- a-InGaZnO4 (cooling rate 270 K/ps), O atom (neighbours Ga at 1.91 Å (which has 4 O), Zn at 1.97 Å (4 O), Zn at 2.05 Å (5 O), In at 2.63 Å (6 O); 1.75 Å from the defect) at an O vacancy (charge +2; the missing O was bonded to 1 In, 1 Ga and 1 Zn; nearest metals Ga at 1.7 Å, Zn at 2.4 Å, In at 2.9 Å, Zn at 3.1 Å and In at 3.6 Å), smeared by 1 eV, energy axis anchored to the peak position measured for ZnO: r2SCAN with half a core hole (remark: such values missed their lab check; a learned potential made the glass; the structure isn't a minimum in HSE06) rising-edge energy at 0.25 Mb in the O K-edge absorption spectrum 531.57 eV, O K-edge XAS intensity-weighted average energy (IWAE, 528–548 eV) 538.50 eV, O K-edge XANES peak energy (peak 1 of 2) 535.8 eV, energy of the 2nd of 2 maxima in the oxygen K-edge X-ray absorption spectrum 541.7 eV